[r2SCAN+rVV10] a 5-atom Mg cluster on bare TaC(100), unreacted with the surface (remark: this method missed its lab check; a larger cell may hold a lower, longer shape): E_upright/heaped − E_flat = 0.68 eV
[r2SCAN+rVV10] Nb_5 cluster on α-cristobalite SiO2(101) (2.4 OSiMe3/nm², 2.4 OH/nm²), adsorption only, no surface reaction (remark: this method missed its lab check; may include a change of the surface itself; an atom lies within the surface; the two forms lie at unlike depths, so it's no preference of shape; rests on an intact structure that is metastable against reacting with the surface; the program warned about an electronic state; the flat form isn't level): E_upright/heaped − E_flat = -1.97 eV